Simulation summary

At the PET-MAD-S 1.6 (machine-learned potential) level, Ge substituting for C in tetragonal YC2 (I4/mmm) (1 in 16) shows a ΔE_sub of 2.15 eV.
According to PBEsol+U, O substituting for B in Mn2B (I4/mcm) (25% O) has a density of states within about 0.4 eV of the Fermi energy of 0.897 states/eV per atom.
According to r2SCAN, the (100) face of TiWCu (#129) (4.7-Å-thick slab) has a calculated bandgap energy of 0.00 eV.
At the r2SCAN level, the point defect As_Si in thortveitite-type scandium disilicate (1 in every 8 substituted) shows a total spin moment ms of the cell of 1 μB and a largest on-site spin moment of 0.176 μB.
At the PBEsol level, Zr2Co2Zn (C2/m) (remark: doubtful: it relaxed to a cell whose proportions differ from the given one's by over 8%) shows an atomic volume of 15.2 Å3/atom.
At the MACE-MPA-0 (machine-learned potential) level, CoAuCu₄Sn₆ (#164) (remark: without LO-TO splitting) shows a maximum zone-center phonon frequency (no LO-TO splitting) of 205 cm-1.
At the PBEsol level, the (11-20) surface of YGaGe (P3m1) (8.2 Å film) shows a density of states within about 0.2 eV of the Fermi energy of 0.429 states/eV per atom.
According to r2SCAN, the point defect Sr_La in orthorhombic lanthanum gallate (#62) (1 in every 8 substituted) has a lattice parameter along the a axis of 5.470 Å, a b of 7.773 Å, a length of lattice vector c of 5.548 Å, an average bond length at the dopant site (8 nearest neighbors) of 2.683 Å and a volume change per atom of -0.254 %.